Relaxed structures from a DFT study of Cd in place of Al at the 180° domain wall on (11-20) in wurtzite AlN

They can include metastable forms and reference structures, such as a clean host or a free molecule. Learned potentials proposed many of the starting structures, and made any amorphous part.

The defect with the wall at one place (Al119CdN120, charge -1), relaxed in r2SCAN+rVV10:
240
Lattice="9.9454 0 0 0 10.7515 0 -0.0003 2.6871 23.3518" pbc="T T T"
N 2.794 2.967 0.813
Al 4.708 2.979 0.82
N 7.766 2.968 0.813
Al 9.68 2.98 0.819
N 0.308 4.742 0.814
Al 2.222 4.73 0.821
N 5.279 4.742 0.815
Al 7.194 4.73 0.821
N 2.794 8.343 0.815
N 7.765 8.343 0.816
Al 4.708 8.355 0.822
Al 9.68 8.355 0.822
N 0.307 10.117 0.808
Al 2.222 10.105 0.818
N 5.279 10.118 0.813
Al 7.193 10.106 0.82
N 2.805 0.276 2.339
Al 4.694 0.273 2.34
N 7.776 0.276 2.34
Al 9.666 0.274 2.331
N 0.318 2.059 2.339
Al 2.208 2.06 2.34
N 5.29 2.058 2.343
Al 7.18 2.061 2.339
Al 4.694 5.649 2.342
Al 9.667 5.649 2.34
N 2.804 5.651 2.343
N 7.777 5.651 2.343
N 0.318 7.433 2.341
Al 2.208 7.435 2.341
N 5.291 7.433 2.344
Al 7.18 7.436 2.343
N 2.8 2.959 3.888
Al 4.696 2.959 3.897
N 7.772 2.96 3.886
Al 9.67 2.96 3.892
Al 2.211 4.749 3.896
N 0.314 4.75 3.885
N 5.286 4.75 3.891
Al 7.183 4.75 3.897
N 2.801 8.333 3.888
Al 4.698 8.334 3.898
N 7.773 8.334 3.89
Al 9.671 8.334 3.893
N 0.315 10.124 3.87
Al 2.212 10.125 3.892
N 5.287 10.125 3.887
Al 7.182 10.125 3.894
N 0.315 2.06 5.43
Al 2.213 2.059 5.445
N 5.286 2.062 5.439
Al 7.183 2.063 5.442
N 2.801 5.646 5.439
Al 4.698 5.646 5.448
N 7.773 5.647 5.44
Al 9.671 5.644 5.442
N 0.316 7.433 5.431
Al 2.212 7.438 5.445
N 5.289 7.437 5.442
Al 7.187 7.44 5.449
N 2.806 11.022 5.429
Al 4.701 11.021 5.445
N 7.771 11.025 5.434
Al 9.669 11.023 5.418
N 0.317 10.128 6.934
N 2.797 2.955 6.99
Al 4.693 2.956 6.997
N 7.774 2.957 6.982
Al 9.673 2.95 6.991
N 0.313 4.738 6.978
Al 2.21 4.744 6.994
N 5.286 4.748 6.992
Al 7.183 4.747 6.995
N 2.803 8.333 6.988
Al 4.7 8.337 6.998
N 7.78 8.336 6.991
Al 9.68 8.338 6.989
Al 2.212 10.128 6.988
N 5.297 10.125 6.986
Al 7.192 10.126 6.998
N 0.315 2.063 8.544
N 5.291 2.06 8.536
Al 7.178 2.057 8.541
N 2.808 5.642 8.535
Al 9.665 5.64 8.53
N 7.774 5.652 8.535
N 0.321 7.398 8.507
Al 2.208 7.428 8.546
N 5.301 7.434 8.538
N 2.828 11.03 8.514
N 7.784 11.026 8.542
Al 9.682 11.013 8.508
Al 2.212 2.053 8.56
Al 4.694 5.653 8.55
Al 7.189 7.442 8.553
Al 4.706 11.023 8.55
N 0.399 9.99 9.852
N 7.723 2.978 10.049
Al 9.697 8.316 10.045
N 2.809 2.97 10.074
Al 4.728 2.989 10.074
Al 9.648 3.019 10.062
Al 2.221 4.728 10.072
Al 7.186 4.742 10.069
N 0.308 4.772 10.058
N 5.275 4.762 10.079
N 2.821 8.309 10.063
Al 4.722 8.348 10.078
N 7.774 8.339 10.082
Al 2.255 10.088 10.051
N 5.304 10.111 10.068
Al 7.21 10.117 10.097
N 2.612 10.982 11.642
Al 2.927 2.032 11.708
N 4.853 2.093 11.713
Al 7.837 2.086 11.725
N 9.696 2.312 11.733
N 2.323 5.646 11.713
N 7.303 5.65 11.716
Al 0.405 5.661 11.722
Al 5.385 5.669 11.726
Al 2.894 7.415 11.712
N 4.812 7.429 11.721
Al 7.875 7.421 11.725
N 9.789 7.43 11.717
Cd 0.302 11.024 11.735
Al 5.319 11.038 11.717
N 7.283 11.042 11.741
N 2.321 2.953 13.246
Al 2.907 4.743 13.242
Al 2.933 10.111 13.231
Al 0.423 2.995 13.263
Al 5.393 2.971 13.257
N 7.268 2.981 13.283
N 4.795 4.757 13.257
Al 7.89 4.753 13.254
N 9.779 4.785 13.284
Al 0.414 8.305 13.282
N 2.313 8.324 13.252
Al 5.393 8.323 13.255
N 7.267 8.309 13.258
N 4.829 10.107 13.287
Al 7.84 10.11 13.289
N 9.67 9.981 13.503
Al 2.897 2.054 14.797
N 4.792 2.066 14.81
Al 7.877 2.063 14.807
N 9.778 2.061 14.816
Al 0.426 5.64 14.83
N 2.323 5.636 14.81
Al 5.39 5.646 14.807
N 7.285 5.645 14.815
Al 2.902 7.433 14.804
N 4.797 7.433 14.817
Al 7.885 7.434 14.808
N 9.778 7.403 14.846
Al 0.411 11.006 14.846
N 2.316 11.012 14.798
Al 5.385 11.026 14.819
N 7.266 11.037 14.841
Al 0.417 2.949 16.362
N 2.315 2.953 16.36
Al 5.391 2.955 16.353
N 7.288 2.959 16.369
Al 2.908 4.743 16.354
N 4.804 4.746 16.363
Al 7.878 4.748 16.356
N 9.776 4.737 16.377
Al 0.413 8.336 16.364
N 2.313 8.332 16.361
Al 5.391 8.336 16.354
N 7.29 8.337 16.362
Al 2.9 10.124 16.352
N 4.795 10.124 16.372
Al 7.883 10.131 16.364
N 9.777 10.127 16.42
Al 2.907 2.061 17.905
N 4.803 2.061 17.913
Al 7.877 2.061 17.91
Al 0.419 5.644 17.912
N 2.318 5.644 17.911
Al 5.393 5.645 17.906
N 7.29 5.648 17.913
Al 2.905 7.437 17.904
N 4.803 7.436 17.912
Al 7.879 7.439 17.907
N 9.776 7.433 17.923
Al 0.422 11.023 17.935
N 2.32 11.023 17.917
Al 5.39 11.02 17.911
N 7.285 11.023 17.924
N 9.775 12.812 17.924
Al 0.421 2.96 19.46
N 2.318 2.958 19.462
Al 5.394 2.959 19.455
N 7.29 2.959 19.465
Al 2.907 4.749 19.455
Al 7.88 4.75 19.456
N 9.777 4.75 19.468
N 4.804 4.75 19.462
Al 0.42 8.334 19.461
N 2.318 8.333 19.462
Al 5.393 8.334 19.456
N 7.29 8.334 19.464
Al 2.908 10.124 19.458
N 4.804 10.124 19.468
Al 7.88 10.125 19.462
N 9.776 10.124 19.483
Al 0.424 5.649 21.013
Al 5.396 5.648 21.011
N 2.314 5.65 21.009
N 7.286 5.651 21.009
Al 2.91 7.435 21.011
N 4.8 7.433 21.01
Al 7.883 7.435 21.012
N 9.773 7.432 21.014
Al 0.424 11.025 21.022
N 2.315 11.026 21.012
Al 5.396 11.024 21.014
N 7.286 11.027 21.015
Al 2.911 12.811 21.011
N 4.8 12.809 21.009
Al 7.883 12.811 21.013
N 9.773 12.809 21.012
Al 0.411 2.98 22.531
N 2.325 2.967 22.537
Al 5.382 2.979 22.531
N 7.297 2.967 22.539
Al 2.897 4.73 22.531
N 4.811 4.742 22.538
Al 7.869 4.729 22.531
N 9.783 4.742 22.539
N 2.325 8.342 22.538
N 7.297 8.342 22.539
Al 0.41 8.354 22.534
Al 5.382 8.354 22.532
Al 2.897 10.104 22.533
N 4.811 10.116 22.54
Al 7.869 10.105 22.535
N 9.783 10.116 22.545

The defect with the wall at one place (Al119CdN120, charge -1), relaxed in r2SCAN+rVV10:
240
Lattice="9.9454 0 0 0 10.7515 0 -0.0003 2.6871 23.3518" pbc="T T T"
N 2.803 2.968 0.815
Al 4.717 2.979 0.823
N 7.775 2.967 0.816
Al 9.689 2.98 0.821
N 0.317 4.742 0.816
Al 2.231 4.73 0.823
N 5.289 4.742 0.817
Al 7.203 4.73 0.824
N 2.803 8.343 0.817
N 7.774 8.343 0.819
Al 4.718 8.355 0.824
Al 9.689 8.355 0.824
N 0.316 10.117 0.81
Al 2.231 10.106 0.821
N 5.288 10.118 0.815
Al 7.202 10.106 0.822
N 2.814 0.276 2.341
Al 4.703 0.273 2.341
N 7.785 0.276 2.343
Al 9.675 0.274 2.333
N 0.327 2.059 2.341
Al 2.217 2.06 2.341
N 5.3 2.059 2.345
Al 7.189 2.06 2.343
Al 4.703 5.649 2.344
Al 9.676 5.65 2.341
N 2.814 5.651 2.345
N 7.786 5.651 2.346
N 0.327 7.433 2.343
Al 2.217 7.436 2.344
N 5.3 7.433 2.346
Al 7.189 7.436 2.345
N 2.81 2.96 3.889
Al 4.706 2.959 3.899
N 7.781 2.959 3.892
Al 9.679 2.961 3.894
Al 7.192 4.75 3.9
N 0.323 4.75 3.887
Al 2.22 4.75 3.899
N 5.296 4.75 3.893
N 2.81 8.334 3.891
Al 4.707 8.334 3.9
N 7.782 8.333 3.893
Al 9.68 8.335 3.895
N 0.323 10.124 3.872
Al 2.22 10.126 3.893
N 5.296 10.125 3.887
Al 7.191 10.125 3.897
N 0.325 2.061 5.431
Al 2.223 2.061 5.444
N 5.297 2.062 5.441
Al 7.193 2.061 5.449
N 2.81 5.648 5.441
Al 4.707 5.646 5.449
N 7.782 5.645 5.444
Al 9.681 5.644 5.443
N 0.324 7.433 5.433
Al 2.221 7.439 5.448
N 5.297 7.437 5.443
N 2.814 11.024 5.431
Al 4.71 11.021 5.444
N 7.78 11.023 5.438
Al 9.678 11.024 5.42
Al 7.195 7.438 5.451
N 0.323 10.127 6.935
Al 9.683 2.95 6.992
N 2.812 2.96 6.986
Al 4.708 2.955 7.001
N 7.785 2.953 6.995
N 0.324 4.738 6.978
Al 2.222 4.749 6.999
N 5.296 4.746 6.992
Al 7.192 4.744 7.001
N 2.81 8.338 6.993
Al 4.709 8.336 7.001
N 7.787 8.332 6.994
Al 9.687 8.336 6.991
Al 2.217 10.131 6.99
N 5.305 10.124 6.982
Al 7.2 10.125 7.003
N 0.322 2.062 8.539
Al 2.223 2.064 8.548
N 5.309 2.066 8.545
N 2.815 5.645 8.54
Al 4.71 5.646 8.548
N 7.776 5.636 8.544
Al 9.673 5.64 8.525
N 0.322 7.403 8.509
Al 2.215 7.434 8.547
N 5.303 7.433 8.539
N 2.834 11.037 8.514
Al 4.715 11.026 8.536
Al 9.689 11.006 8.508
Al 7.203 2.054 8.558
Al 7.198 7.433 8.551
N 7.783 11.012 8.557
N 0.43 9.981 9.852
N 2.832 2.982 10.072
Al 4.707 2.971 10.098
N 7.779 2.953 10.109
Al 9.677 2.995 10.092
Al 7.193 4.743 10.113
N 0.321 4.785 10.071
Al 2.21 4.753 10.101
N 5.305 4.757 10.098
N 2.833 8.309 10.098
Al 4.707 8.323 10.1
N 7.787 8.324 10.103
Al 9.686 8.305 10.073
Al 2.26 10.11 10.066
N 5.271 10.107 10.068
Al 7.167 10.111 10.124
Al 7.173 2.032 11.647
Al 2.263 2.086 11.629
N 5.247 2.093 11.642
N 0.403 2.312 11.621
N 2.797 5.65 11.639
N 7.777 5.646 11.642
Al 4.715 5.668 11.629
Al 9.694 5.661 11.633
N 0.311 7.43 11.638
Al 2.224 7.421 11.63
N 5.288 7.429 11.634
Al 7.206 7.415 11.643
N 2.817 11.042 11.614
Al 4.78 11.038 11.637
Cd 9.798 11.024 11.62
N 7.488 10.982 11.713
Al 0.452 3.019 13.293
N 2.376 2.978 13.306
Al 5.372 2.988 13.281
N 7.291 2.97 13.281
Al 2.914 4.741 13.286
Al 7.879 4.728 13.283
N 4.824 4.762 13.276
N 9.791 4.772 13.297
Al 0.403 8.316 13.31
N 2.326 8.339 13.273
Al 5.378 8.348 13.277
N 7.279 8.309 13.292
Al 2.89 10.117 13.258
N 4.796 10.111 13.287
Al 7.845 10.087 13.304
N 9.7 9.99 13.503
Al 2.922 2.056 14.814
N 4.809 2.06 14.819
Al 7.888 2.053 14.794
N 9.785 2.063 14.811
Al 0.434 5.64 14.825
N 7.292 5.642 14.82
N 2.326 5.652 14.82
Al 5.405 5.653 14.805
Al 2.911 7.442 14.802
N 4.799 7.434 14.817
Al 7.891 7.428 14.809
N 9.779 7.397 14.849
Al 0.418 11.013 14.847
N 2.316 11.026 14.813
Al 5.394 11.022 14.805
N 7.271 11.03 14.841
Al 0.427 2.95 16.364
N 2.325 2.956 16.372
Al 5.407 2.956 16.358
N 7.303 2.955 16.365
Al 2.917 4.747 16.36
N 4.814 4.748 16.363
Al 7.889 4.744 16.361
N 9.787 4.738 16.377
Al 0.42 8.337 16.367
N 2.32 8.335 16.364
Al 5.399 8.336 16.357
N 7.297 8.332 16.367
Al 2.908 10.126 16.357
N 4.803 10.124 16.369
Al 7.888 10.127 16.367
N 9.783 10.128 16.421
Al 2.917 2.062 17.913
N 4.814 2.062 17.915
Al 0.429 5.644 17.913
N 2.327 5.647 17.915
Al 5.402 5.645 17.907
N 7.299 5.645 17.915
Al 2.913 7.439 17.907
N 4.811 7.436 17.913
Al 7.888 7.437 17.91
N 9.784 7.433 17.925
Al 0.431 11.023 17.937
N 2.329 11.024 17.921
Al 5.399 11.02 17.91
N 7.294 11.022 17.926
Al 7.887 12.81 17.91
N 9.785 12.811 17.924
Al 0.43 2.96 19.461
N 2.328 2.959 19.468
Al 5.404 2.958 19.458
N 7.3 2.958 19.466
Al 2.917 4.75 19.458
N 4.814 4.75 19.464
Al 7.889 4.749 19.459
N 9.786 4.75 19.47
Al 0.429 8.334 19.463
N 2.327 8.334 19.465
Al 5.402 8.334 19.457
N 7.299 8.332 19.467
Al 2.917 10.124 19.461
N 4.813 10.124 19.468
Al 7.888 10.124 19.464
N 9.785 10.124 19.485
Al 0.433 5.649 21.015
Al 5.406 5.648 21.013
N 2.323 5.651 21.012
N 7.295 5.65 21.012
Al 2.919 7.435 21.014
N 4.809 7.433 21.012
Al 7.892 7.435 21.015
N 9.782 7.432 21.016
Al 0.433 11.025 21.024
N 2.324 11.027 21.015
Al 5.405 11.024 21.015
N 7.295 11.026 21.017
Al 2.92 12.811 21.014
N 4.81 12.809 21.011
Al 7.892 12.811 21.014
N 9.782 12.809 21.014
Al 0.42 2.98 22.533
N 2.334 2.968 22.54
Al 5.392 2.979 22.533
N 7.306 2.967 22.541
Al 2.906 4.73 22.534
N 4.821 4.742 22.54
Al 7.878 4.729 22.534
N 9.792 4.742 22.541
N 2.334 8.342 22.541
N 7.306 8.342 22.542
Al 0.419 8.354 22.536
Al 5.392 8.354 22.534
Al 2.906 10.105 22.536
N 4.82 10.116 22.542
Al 7.878 10.105 22.537
N 9.792 10.116 22.547

The defect with the wall at one place (Al119CdN120, charge -1), relaxed in r2SCAN+rVV10:
240
Lattice="9.9454 0 0 0 10.7515 0 -0.0003 2.6871 23.3518" pbc="T T T"
N 2.803 2.967 0.816
Al 4.717 2.98 0.824
N 7.775 2.967 0.816
Al 9.689 2.98 0.822
N 0.316 4.742 0.816
Al 2.231 4.73 0.824
N 5.289 4.742 0.818
Al 7.203 4.73 0.824
N 2.803 8.343 0.819
N 7.774 8.343 0.818
Al 4.717 8.355 0.825
Al 9.689 8.355 0.824
N 0.316 10.118 0.811
Al 2.231 10.106 0.822
N 5.289 10.118 0.815
Al 7.203 10.105 0.822
N 2.813 0.276 2.343
Al 4.702 0.273 2.342
N 7.784 0.275 2.342
Al 9.675 0.274 2.335
N 0.326 2.059 2.342
Al 2.216 2.06 2.343
N 5.299 2.058 2.346
Al 7.189 2.06 2.344
Al 4.703 5.649 2.345
Al 9.675 5.649 2.342
N 2.813 5.651 2.346
N 7.785 5.65 2.346
N 0.326 7.433 2.344
Al 2.216 7.436 2.345
N 5.299 7.433 2.347
Al 7.189 7.435 2.345
N 2.808 2.958 3.891
Al 4.705 2.959 3.901
N 7.78 2.958 3.892
Al 9.678 2.96 3.896
Al 2.219 4.75 3.9
Al 7.191 4.749 3.9
N 0.322 4.75 3.888
N 5.294 4.75 3.893
N 2.808 8.334 3.893
Al 4.705 8.334 3.901
N 7.78 8.333 3.892
Al 9.678 8.334 3.897
N 0.322 10.125 3.874
Al 2.219 10.125 3.896
N 5.294 10.125 3.889
Al 7.19 10.124 3.896
N 0.322 2.061 5.434
Al 2.22 2.06 5.448
N 5.295 2.061 5.443
Al 7.192 2.061 5.449
N 2.808 5.647 5.444
N 7.78 5.645 5.444
Al 9.679 5.644 5.445
N 0.322 7.433 5.434
N 5.294 7.436 5.444
Al 7.193 7.437 5.45
N 2.811 11.022 5.436
Al 4.706 11.02 5.446
N 7.779 11.023 5.435
Al 9.676 11.023 5.424
Al 4.705 5.645 5.451
Al 2.218 7.439 5.451
N 0.32 10.127 6.942
Al 9.68 2.95 6.997
N 2.809 2.957 6.99
Al 4.706 2.954 7.003
N 7.782 2.954 6.994
N 0.322 4.738 6.981
Al 2.22 4.746 7.001
N 5.294 4.745 6.993
Al 7.191 4.744 7
N 2.807 8.335 6.995
Al 4.705 8.335 7.003
N 7.783 8.333 6.991
Al 9.683 8.336 6.993
Al 2.213 10.129 6.997
N 5.3 10.123 6.985
Al 7.196 10.125 6.997
N 0.318 2.061 8.544
N 5.305 2.063 8.547
N 2.813 5.643 8.542
N 7.776 5.64 8.541
Al 9.674 5.639 8.531
N 0.319 7.404 8.513
N 5.3 7.431 8.54
Al 7.195 7.435 8.55
N 2.825 11.033 8.525
Al 4.705 11.024 8.54
N 7.779 11.015 8.544
Al 9.687 11.004 8.52
Al 2.218 2.061 8.554
Al 7.202 2.057 8.56
Al 4.707 5.644 8.551
Al 2.213 7.433 8.552
N 0.415 9.998 9.883
N 2.825 2.968 10.082
Al 4.704 2.968 10.095
N 7.778 2.958 10.108
Al 9.686 2.988 10.104
Al 2.213 4.749 10.099
Al 7.195 4.75 10.104
N 0.319 4.785 10.078
N 5.299 4.759 10.101
N 2.823 8.302 10.103
Al 4.702 8.317 10.1
N 7.778 8.326 10.098
Al 9.687 8.311 10.072
Al 2.246 10.109 10.082
N 5.249 10.108 10.076
Al 7.147 10.114 10.092
Al 2.244 2.086 11.666
N 5.254 2.092 11.658
Al 7.144 2.068 11.665
N 0.417 2.307 11.658
N 2.807 5.641 11.658
Al 4.7 5.647 11.661
N 7.788 5.645 11.656
Al 9.681 5.647 11.659
N 0.319 7.433 11.655
Al 2.211 7.433 11.662
N 5.307 7.43 11.655
Al 7.197 7.435 11.661
N 2.812 11.022 11.66
Al 4.725 11.022 11.664
N 7.487 11.015 11.658
Cd 9.658 11.021 11.662
N 2.82 2.986 13.217
Al 4.715 2.995 13.194
N 7.769 2.963 13.196
Al 9.695 3.011 13.195
Al 2.216 4.734 13.191
Al 7.208 4.731 13.188
N 0.302 4.784 13.221
N 5.294 4.756 13.193
N 2.822 8.312 13.189
Al 4.715 8.335 13.188
N 7.76 8.329 13.204
Al 9.688 8.321 13.214
Al 2.251 10.089 13.216
N 5.229 10.105 13.232
Al 7.146 10.088 13.198
N 0.401 9.979 13.404
Al 7.879 2.027 14.822
N 9.796 2.05 14.833
Al 2.92 2.059 14.838
N 4.835 2.067 14.834
N 7.3 5.644 14.836
N 2.334 5.654 14.84
Al 5.391 5.662 14.832
Al 2.906 7.417 14.83
N 4.824 7.425 14.84
Al 7.865 7.409 14.839
Al 5.367 11.042 14.844
N 7.287 11.021 14.836
Al 0.418 5.668 14.853
N 9.765 7.403 14.863
Al 0.454 11.034 14.877
N 2.38 11.053 14.859
Al 0.427 8.343 16.349
Al 0.433 2.955 16.355
N 2.325 2.967 16.373
Al 5.415 2.961 16.355
N 7.304 2.955 16.364
Al 2.921 4.749 16.357
N 4.812 4.744 16.367
Al 7.894 4.741 16.353
N 9.783 4.737 16.377
N 2.322 8.341 16.362
Al 5.406 8.336 16.357
N 7.294 8.337 16.37
Al 2.927 10.127 16.367
N 4.813 10.119 16.384
Al 7.892 10.125 16.355
N 9.781 10.128 16.406
Al 2.919 2.063 17.912
N 4.817 2.063 17.915
N 9.79 2.062 17.921
Al 0.431 5.647 17.913
N 2.329 5.648 17.916
Al 5.404 5.647 17.91
N 7.302 5.645 17.913
Al 2.914 7.44 17.908
N 4.812 7.437 17.916
Al 7.893 7.437 17.91
N 9.789 7.438 17.918
Al 0.432 11.023 17.932
N 2.33 11.024 17.927
Al 5.407 11.023 17.918
N 7.301 11.022 17.92
Al 7.894 12.811 17.91
Al 0.433 2.961 19.459
N 2.33 2.96 19.468
Al 5.405 2.959 19.457
N 7.302 2.958 19.465
Al 7.891 4.75 19.457
Al 2.918 4.751 19.458
N 4.816 4.75 19.465
N 9.788 4.751 19.468
Al 0.431 8.335 19.459
N 2.329 8.335 19.466
Al 5.404 8.334 19.458
N 7.301 8.333 19.466
Al 2.919 10.126 19.465
N 4.816 10.125 19.472
Al 7.891 10.125 19.461
N 9.787 10.125 19.481
Al 0.434 5.65 21.015
Al 5.407 5.649 21.014
N 2.325 5.651 21.012
N 7.297 5.65 21.011
Al 2.921 7.436 21.014
N 4.811 7.434 21.013
Al 7.893 7.435 21.014
N 9.783 7.433 21.014
Al 0.435 11.025 21.022
N 2.325 11.027 21.018
Al 5.408 11.025 21.018
N 7.297 11.026 21.015
Al 2.921 12.812 21.015
N 4.811 12.81 21.012
Al 7.894 12.811 21.014
N 9.784 12.81 21.013
Al 0.421 2.98 22.533
N 2.336 2.968 22.541
Al 5.392 2.979 22.534
N 7.307 2.967 22.54
Al 2.907 4.73 22.534
N 4.821 4.742 22.541
Al 7.879 4.729 22.534
N 9.793 4.742 22.541
N 2.335 8.342 22.542
N 7.307 8.342 22.541
Al 0.42 8.355 22.535
Al 5.392 8.354 22.535
Al 2.907 10.105 22.538
N 4.821 10.117 22.544
Al 7.879 10.105 22.536
N 9.793 10.117 22.545

The defect with the wall at one place (Al119CdN120, charge -1), relaxed in r2SCAN+rVV10:
240
Lattice="9.9454 0 0 0 10.7515 0 -0.0003 2.6871 23.3518" pbc="T T T"
N 2.801 2.967 0.815
Al 4.715 2.979 0.823
N 7.773 2.967 0.816
Al 9.688 2.98 0.822
N 0.315 4.742 0.816
Al 2.229 4.73 0.823
N 5.287 4.742 0.817
Al 7.201 4.73 0.824
N 2.801 8.343 0.818
N 7.773 8.343 0.818
Al 4.715 8.355 0.825
Al 9.688 8.355 0.824
N 0.314 10.118 0.811
Al 2.229 10.106 0.821
N 5.286 10.118 0.815
Al 7.2 10.106 0.822
N 2.812 0.276 2.342
Al 4.702 0.273 2.342
N 7.784 0.276 2.342
Al 9.674 0.274 2.335
N 0.325 2.059 2.342
Al 2.216 2.06 2.343
N 5.298 2.059 2.346
Al 7.188 2.061 2.344
Al 4.702 5.649 2.345
Al 9.675 5.65 2.343
N 2.812 5.651 2.346
N 7.784 5.651 2.346
N 0.326 7.434 2.344
Al 2.216 7.436 2.345
N 5.298 7.434 2.347
Al 7.188 7.436 2.345
N 2.808 2.959 3.891
Al 4.705 2.959 3.901
N 7.78 2.959 3.892
Al 9.678 2.961 3.897
Al 7.192 4.75 3.901
N 0.322 4.751 3.889
Al 2.219 4.75 3.901
N 5.294 4.751 3.894
N 2.808 8.334 3.893
Al 4.705 8.334 3.901
N 7.781 8.334 3.893
Al 9.679 8.335 3.897
N 0.322 10.125 3.875
Al 2.219 10.126 3.897
N 5.294 10.125 3.889
Al 7.191 10.125 3.896
N 0.324 2.062 5.435
Al 2.222 2.061 5.448
N 5.296 2.062 5.443
Al 7.193 2.062 5.45
N 2.81 5.647 5.444
N 7.782 5.646 5.444
Al 9.681 5.644 5.446
N 0.323 7.435 5.436
N 5.296 7.437 5.445
N 2.812 11.023 5.436
Al 4.708 11.021 5.446
N 7.78 11.024 5.436
Al 9.678 11.024 5.425
Al 4.707 5.646 5.451
Al 2.22 7.439 5.451
Al 7.194 7.438 5.451
N 0.322 10.128 6.943
N 2.812 2.958 6.99
Al 4.709 2.955 7.004
N 7.785 2.955 6.994
Al 9.683 2.951 6.998
N 0.325 4.739 6.982
Al 2.222 4.747 7.002
N 5.297 4.747 6.994
Al 7.193 4.745 7.001
N 2.81 8.336 6.996
Al 4.708 8.335 7.004
N 7.786 8.334 6.992
Al 9.686 8.337 6.995
Al 2.216 10.13 6.998
N 5.303 10.124 6.985
Al 7.199 10.126 6.998
N 0.322 2.063 8.545
N 5.309 2.064 8.547
N 2.817 5.644 8.543
N 7.78 5.642 8.543
Al 9.678 5.641 8.533
N 0.323 7.407 8.515
N 5.303 7.432 8.541
N 2.829 11.034 8.525
Al 4.709 11.024 8.54
N 7.782 11.016 8.546
Al 9.69 11.006 8.521
Al 2.222 2.061 8.554
Al 7.206 2.058 8.56
Al 4.711 5.645 8.552
Al 2.217 7.434 8.554
Al 7.199 7.436 8.551
N 0.42 10 9.885
N 2.829 2.97 10.08
Al 4.709 2.968 10.097
N 7.783 2.962 10.107
Al 9.692 2.989 10.106
N 0.323 4.787 10.08
Al 2.218 4.751 10.102
N 5.305 4.76 10.101
Al 7.202 4.753 10.108
N 2.829 8.303 10.104
Al 4.709 8.316 10.104
N 7.783 8.33 10.099
Al 9.693 8.312 10.078
Al 2.252 10.111 10.085
N 5.256 10.107 10.074
Al 7.153 10.117 10.096
Al 2.252 2.087 11.659
N 5.255 2.097 11.661
Al 7.152 2.074 11.659
N 0.419 2.309 11.661
N 2.81 5.636 11.661
Al 4.709 5.645 11.658
N 7.789 5.644 11.662
Al 9.69 5.648 11.659
N 0.322 7.441 11.663
Al 2.22 7.435 11.66
N 5.309 7.434 11.662
Al 7.207 7.441 11.66
N 2.817 11.018 11.662
Al 4.74 11.02 11.659
N 7.49 11.018 11.663
Cd 9.67 11.012 11.666
N 2.83 2.975 13.239
Al 4.704 2.97 13.227
N 7.786 2.964 13.212
Al 9.686 2.99 13.218
Al 2.213 4.749 13.222
Al 7.196 4.749 13.217
N 0.325 4.782 13.239
N 5.306 4.755 13.216
N 2.83 8.307 13.217
Al 4.704 8.318 13.221
N 7.786 8.332 13.222
Al 2.25 10.109 13.244
N 5.259 10.103 13.245
Al 7.148 10.114 13.231
Al 9.687 8.314 13.251
N 0.426 9.994 13.447
Al 2.225 2.044 14.739
Al 7.216 2.037 14.735
N 5.304 2.055 14.748
Al 4.719 5.664 14.741
Al 2.22 7.414 14.742
Al 7.206 7.414 14.744
N 0.308 2.055 14.755
N 7.766 5.646 14.759
N 2.808 5.654 14.755
Al 9.681 5.657 14.762
N 0.309 7.396 14.786
N 5.294 7.423 14.757
N 2.827 11.05 14.77
Al 4.72 11.046 14.754
N 7.771 11.02 14.758
Al 9.697 11.026 14.778
Al 0.413 2.972 16.386
N 2.327 2.967 16.387
Al 5.395 2.972 16.378
N 7.307 2.959 16.386
Al 2.904 4.727 16.38
N 4.82 4.736 16.383
Al 7.869 4.723 16.388
N 9.781 4.73 16.398
N 2.329 8.349 16.382
N 7.303 8.338 16.388
Al 0.412 8.361 16.384
Al 5.389 8.351 16.382
Al 2.905 10.112 16.384
N 4.823 10.114 16.395
Al 7.867 10.104 16.393
N 9.77 10.118 16.433
Al 2.915 2.061 17.903
Al 0.429 5.647 17.905
Al 5.401 5.646 17.903
N 7.291 5.649 17.918
N 2.321 5.65 17.912
Al 2.913 7.438 17.9
N 4.804 7.431 17.915
Al 7.891 7.434 17.906
N 9.78 7.432 17.92
Al 0.429 11.024 17.925
N 2.321 11.027 17.922
Al 5.401 11.023 17.911
N 7.287 11.027 17.926
N 4.806 12.809 17.913
Al 7.889 12.808 17.908
N 9.779 12.808 17.924
Al 0.428 2.96 19.461
N 2.325 2.958 19.464
Al 5.4 2.959 19.457
N 7.297 2.958 19.465
Al 2.913 4.75 19.456
Al 7.887 4.748 19.459
N 4.811 4.75 19.463
N 9.784 4.751 19.466
Al 0.427 8.334 19.461
N 2.325 8.333 19.463
Al 5.399 8.334 19.458
N 7.297 8.332 19.465
Al 2.914 10.124 19.462
N 4.81 10.125 19.469
Al 7.887 10.124 19.463
N 9.783 10.125 19.48
Al 0.43 5.649 21.013
Al 5.403 5.648 21.012
N 2.321 5.651 21.01
N 7.293 5.65 21.012
Al 2.916 7.436 21.012
N 4.807 7.433 21.011
Al 7.889 7.435 21.013
N 9.779 7.433 21.014
Al 0.431 11.024 21.021
N 2.321 11.027 21.015
Al 5.403 11.023 21.015
N 7.293 11.026 21.015
Al 2.917 12.812 21.012
N 4.807 12.809 21.01
Al 7.889 12.811 21.013
N 9.779 12.81 21.013
Al 0.418 2.98 22.532
N 2.333 2.967 22.539
Al 5.389 2.979 22.533
N 7.304 2.967 22.54
Al 2.904 4.73 22.533
N 4.818 4.742 22.54
Al 7.875 4.729 22.534
N 9.79 4.742 22.54
N 2.332 8.342 22.54
N 7.304 8.342 22.541
Al 0.417 8.354 22.535
Al 5.389 8.354 22.534
Al 2.904 10.105 22.536
N 4.818 10.117 22.543
Al 7.876 10.105 22.536
N 9.79 10.117 22.545
